formula, space group, theory, remark, heat of formation [eV per atom]
triclinic CaCdMg₄Cu₄, "P1̄, #2", HSE06, -, -0.04
cubic Gd₃Al₅O₁₂, "Ia3̄d, #230", PBEsol, -, -3.30
orthorhombic Al₂OTe₂, "Imm2, #44", r2SCAN, -, -1.28
orthorhombic Mg₅Pt₆Al, "Immm, #71", MACE-MPA-0 (machine-learned potential), -, -0.90
orthorhombic SnGe₃S₄, "Pmmm, #47", r2SCAN, -, -0.19
monoclinic ZrTi₃Si₃Ge, "Pm, #6", PET-MAD-S 1.6 (machine-learned potential), -, -0.78
orthorhombic Nb₂WMoSe₈, "Pmm2, #25", r2SCAN+D3(BJ), -, -0.82
monoclinic AlSbSe, "P2₁/m, #11", r2SCAN+D3(BJ), -, -0.54
HfRu2NiGe2, P-4m2, MS1, doubtful: it includes the strain energy of another functional's geometry, -0.28
tetragonal Fe₂TlSe₂, "I4/mmm, #139", PET-OMat-S (machine-learned potential), -, -0.21
Sn2PTeSe3, C2, vdW-DF-C09, doubtful: it includes the strain energy of another functional's geometry, -0.17
orthorhombic Ba₂Ag₂O₂Se, "Immm, #71", r2SCAN, doubtful, -1.54
HfWN, P4/nmm, HSE06, -, -1.13
tetragonal Ba₂CdN₂, "I4/mmm, #139", PBEsol, -, -0.37
C11H15AgCl2N2O2, P1, HSE06+D3(BJ), doubtful: it includes the strain energy of another functional's geometry, -0.20
tetragonal SrEuAu₄Sn₄, "P4mm, #99", PBEsol, -, -0.59